Compound; Symmetry; System; Theory; Result
LaCoPtSi2; P4/nmm; on the lattice of LaIrPtSi2; SevenNet-l3i5 (machine-learned potential); "isotropic shear modulus μ (Hill approximation) 30.49 GPa; modulus of elasticity (Hill average) 82.92 GPa; elastic constant C11 142.2 GPa; elastic constant C12 61.00 GPa; elastic constant C13 87.21 GPa; elastic constant C33 134.2 GPa"
RuFeP4; No. 10; -; MACE-MPA-0 (machine-learned potential); "isotropic shear modulus μ (Hill approximation) 132.7 GPa; modulus of elasticity (Hill average) 319.6 GPa; Poisson's ratio (Voigt–Reuss–Hill average) 0.204; longitudinal sound speed in the polycrystalline material 7.939 km s⁻¹; S-wave velocity of the polycrystalline material 4.841 km s⁻¹; Debye temperature from elastic constants 664.9 K"
Pd5PbSb; No. 123; -; PET-MAD-S 1.6 (machine-learned potential); "isotropic shear modulus μ (Hill approximation) 38.71 GPa; modulus of elasticity (Hill average) 105.2 GPa; elastic constant C11 164.4 GPa; elastic constant C12 100.7 GPa; elastic constant C13 108.4 GPa; elastic constant C33 152.2 GPa"
Pt5Ag3; Amm2; -; EAM (force field); "isotropic shear modulus μ (Hill approximation) 55.64 GPa; modulus of elasticity (Hill average) 152.9 GPa; Poisson's ratio (Voigt–Reuss–Hill average) 0.374; longitudinal sound speed in the polycrystalline material 3.953 km s⁻¹; S-wave velocity of the polycrystalline material 1.772 km s⁻¹; Debye temperature from elastic constants 240.2 K"
LaZrN2; No. 123; -; PET-OMat-S (machine-learned potential); "isotropic shear modulus μ (Hill approximation) 98.39 GPa; modulus of elasticity (Hill average) 246.8 GPa; elastic constant C11 277.3 GPa; elastic constant C12 125.0 GPa; elastic constant C13 90.05 GPa; elastic constant C33 343.4 GPa"
BaIn2; No. 191; -; SevenNet-l3i5 (machine-learned potential); "isotropic shear modulus μ (Hill approximation) 7.01 GPa; modulus of elasticity (Hill average) 18.74 GPa; elastic constant C11 48.75 GPa; elastic constant C12 25.47 GPa; elastic constant C13 24.10 GPa; elastic constant C33 17.17 GPa"
CsRbPdC2; No. 156; -; LDA; "isotropic shear modulus μ (Hill approximation) 14.54 GPa; modulus of elasticity (Hill average) 38.79 GPa; elastic constant C11 38.47 GPa; elastic constant C12 22.46 GPa; elastic constant C13 13.64 GPa"
Zr2PdCu3Al2; No. 156; -; MACE-MPA-0 (machine-learned potential); "isotropic shear modulus μ (Hill approximation) 58.25 GPa; modulus of elasticity (Hill average) 152.1 GPa; elastic constant C11 205.4 GPa; elastic constant C12 98.84 GPa; elastic constant C13 83.67 GPa; elastic constant C33 229.9 GPa"
In2GaP2As; No. 8; -; MACE-MPA-0 (machine-learned potential); "isotropic shear modulus μ (Hill approximation) 29.15 GPa; modulus of elasticity (Hill average) 76.16 GPa; Poisson's ratio (Voigt–Reuss–Hill average) 0.306; Vickers hardness HV from an empirical formula 4.402 GPa; longitudinal sound speed in the polycrystalline material 4.702 km s⁻¹; S-wave velocity of the polycrystalline material 2.485 km s⁻¹"
CaIrIn2; No. 63; -; PET-MAD-S 1.6 (machine-learned potential); "isotropic shear modulus μ (Hill approximation) 29.60 GPa; modulus of elasticity (Hill average) 77.97 GPa; Poisson's ratio (Voigt–Reuss–Hill average) 0.317; longitudinal sound speed in the polycrystalline material 3.591 km s⁻¹; S-wave velocity of the polycrystalline material 1.858 km s⁻¹; Debye temperature from elastic constants 219.8 K"
Se2Te; No. 5; -; rev-vdW-DF2; "isotropic shear modulus μ (Hill approximation) 19.12 GPa; modulus of elasticity (Hill average) 47.20 GPa; Poisson's ratio (Voigt–Reuss–Hill average) 0.234"
OsFeNi4; No. 47; -; MACE-MPA-0 (machine-learned potential); "isotropic shear modulus μ (Hill approximation) 115.1 GPa; modulus of elasticity (Hill average) 297.6 GPa; Poisson's ratio (Voigt–Reuss–Hill average) 0.293; longitudinal sound speed in the polycrystalline material 5.884 km s⁻¹; S-wave velocity of the polycrystalline material 3.183 km s⁻¹; Debye temperature from elastic constants 465.6 K"
Cu3SbTe4; C2/m; -; PET-MAD-S 1.6 (machine-learned potential); "isotropic shear modulus μ (Hill approximation) 19.20 GPa; modulus of elasticity (Hill average) 51.05 GPa; Poisson's ratio (Voigt–Reuss–Hill average) 0.330; longitudinal sound speed in the polycrystalline material 3.259 km s⁻¹; S-wave velocity of the polycrystalline material 1.643 km s⁻¹; Debye temperature from elastic constants 190.1 K"
TiOF2; Cmmm; on the lattice of NbOF2; r2SCAN; "isotropic shear modulus μ (Hill approximation) 62.18 GPa; modulus of elasticity (Hill average) 146.6 GPa; longitudinal sound speed in the polycrystalline material 7.755 km s⁻¹; S-wave velocity of the polycrystalline material 4.852 km s⁻¹; Debye temperature from elastic constants 631.3 K"
In7As5Sb2; No. 160; -; PET-OMAD-S+D3(BJ) (machine-learned potential); "isotropic shear modulus μ (Hill approximation) 22.65 GPa; modulus of elasticity (Hill average) 59.72 GPa; elastic constant C11 88.71 GPa; elastic constant C12 38.84 GPa; elastic constant C13 34.93 GPa; elastic constant C33 98.99 GPa"
Ba6NiZn; No. 163; -; PET-OMat-S (machine-learned potential); "isotropic shear modulus μ (Hill approximation) 4.94 GPa; modulus of elasticity (Hill average) 12.82 GPa; elastic constant C11 20.08 GPa; elastic constant C12 7.45 GPa; elastic constant C13 6.25 GPa; elastic constant C33 16.28 GPa"
Pt5ZnSi; No. 123; -; HSE06; "isotropic shear modulus μ (Hill approximation) 78.24 GPa; modulus of elasticity (Hill average) 210.3 GPa; elastic constant C11 305.5 GPa; elastic constant C12 216.2 GPa; elastic constant C13 171.1 GPa; elastic constant C33 302.3 GPa"
BaRu2AsP; No. 107; -; PET-OMAD-S (machine-learned potential); "isotropic shear modulus μ (Hill approximation) 46.38 GPa; modulus of elasticity (Hill average) 117.5 GPa; elastic constant C11 182.8 GPa; elastic constant C12 69.07 GPa; elastic constant C13 55.60 GPa; elastic constant C33 87.69 GPa"
KHgF3; Pm-3m; -; r2SCAN; "isotropic shear modulus μ (Hill approximation) 13.61 GPa; modulus of elasticity (Hill average) 37.97 GPa; elastic constant C11 103.9 GPa; elastic constant C12 38.38 GPa; elastic constant C44 6.84 GPa"
Rb2NaTa3O9; No. 164; at the lattice parameters of K2NaTa3O9; PBEsol; "isotropic shear modulus μ (Hill approximation) 130.9 GPa; modulus of elasticity (Hill average) 327.8 GPa; elastic constant C11 389.5 GPa; elastic constant C12 122.0 GPa; elastic constant C13 152.4 GPa"
PdAg2Sn4; No. 12; -; PET-OMat-S (machine-learned potential); "isotropic shear modulus μ (Hill approximation) 18.43 GPa; modulus of elasticity (Hill average) 50.28 GPa; Poisson's ratio (Voigt–Reuss–Hill average) 0.364; longitudinal sound speed in the polycrystalline material 3.253 km s⁻¹; S-wave velocity of the polycrystalline material 1.505 km s⁻¹; Debye temperature from elastic constants 176.9 K"
rock-salt LaN; No. 225; -; r2SCAN; "isotropic shear modulus μ (Hill approximation) 71.74 GPa; modulus of elasticity (Hill average) 182.0 GPa; elastic constant C11 221.9 GPa; elastic constant C12 85.90 GPa; elastic constant C44 74.34 GPa"
Zn2SeO; No. 115; -; MACE-MPA-0 (machine-learned potential); "isotropic shear modulus μ (Hill approximation) 28.02 GPa; modulus of elasticity (Hill average) 75.31 GPa; elastic constant C11 135.4 GPa; elastic constant C12 53.49 GPa; elastic constant C13 66.93 GPa; elastic constant C33 88.74 GPa"
Cu2HgSiSSe3; No. 8; -; PET-OMat-S (machine-learned potential); "isotropic shear modulus μ (Hill approximation) 22.86 GPa; modulus of elasticity (Hill average) 60.92 GPa; Poisson's ratio (Voigt–Reuss–Hill average) 0.333; longitudinal sound speed in the polycrystalline material 3.955 km s⁻¹; S-wave velocity of the polycrystalline material 1.981 km s⁻¹; Debye temperature from elastic constants 235.2 K"
ordered MgPt2Al0.5Ga1.5; No. 15; -; PET-OMAD-S (machine-learned potential); "isotropic shear modulus μ (Hill approximation) 33.30 GPa; modulus of elasticity (Hill average) 91.63 GPa; highest phonon frequency at q = 0 for the cell used in the calculation 336.9 cm⁻¹; ΔE relative to the Fmm2 configuration 0.193 meV per atom; Poisson's ratio (Voigt–Reuss–Hill average) 0.376; longitudinal sound speed in the polycrystalline material 3.960 km s⁻¹"
Ti2FeN; P63/mmc; -; PET-OMat-S (machine-learned potential); "isotropic shear modulus μ (Hill approximation) 65.47 GPa; modulus of elasticity (Hill average) 170.6 GPa; elastic constant C11 296.3 GPa; elastic constant C12 110.5 GPa; elastic constant C13 65.34 GPa; elastic constant C33 240.1 GPa"
Ir3PtAl4; No. 10; -; PET-MAD-S 1.6 (machine-learned potential); "isotropic shear modulus μ (Hill approximation) 89.93 GPa; modulus of elasticity (Hill average) 233.1 GPa; Poisson's ratio (Voigt–Reuss–Hill average) 0.296; longitudinal sound speed in the polycrystalline material 4.887 km s⁻¹; S-wave velocity of the polycrystalline material 2.630 km s⁻¹; Debye temperature from elastic constants 362.4 K"
tetragonal ZrOS; -; -; PET-OMat-S (machine-learned potential); "isotropic shear modulus μ (Hill approximation) 79.58 GPa; modulus of elasticity (Hill average) 205.1 GPa; elastic constant C11 254.5 GPa; elastic constant C12 121.7 GPa; elastic constant C13 110.3 GPa; elastic constant C33 259.7 GPa"
Ti2FeIr; No. 123; -; SevenNet-l3i5 (machine-learned potential); "isotropic shear modulus μ (Hill approximation) 52.51 GPa; modulus of elasticity (Hill average) 145.6 GPa; elastic constant C11 270.1 GPa; elastic constant C12 178.7 GPa; elastic constant C13 181.9 GPa; elastic constant C33 309.2 GPa"
TiCu3; No. 221; -; MACE-MPA-0 (machine-learned potential); "isotropic shear modulus μ (Hill approximation) 29.43 GPa; modulus of elasticity (Hill average) 81.20 GPa; elastic constant C11 126.7 GPa; elastic constant C12 104.8 GPa; elastic constant C44 55.51 GPa; Poisson's ratio (Voigt–Reuss–Hill average) 0.379"
Ti5VC2; No. 6; -; PET-OMat-S (machine-learned potential); "isotropic shear modulus μ (Hill approximation) 60.40 GPa; modulus of elasticity (Hill average) 157.6 GPa; Poisson's ratio (Voigt–Reuss–Hill average) 0.304; longitudinal sound speed in the polycrystalline material 6.802 km s⁻¹; S-wave velocity of the polycrystalline material 3.608 km s⁻¹; Debye temperature from elastic constants 497.4 K"
Si3As4; No. 215; -; WC; "isotropic shear modulus μ (Hill approximation) 41.78 GPa; modulus of elasticity (Hill average) 103.5 GPa; elastic constant C11 105.3 GPa; elastic constant C12 46.61 GPa; elastic constant C44 52.95 GPa"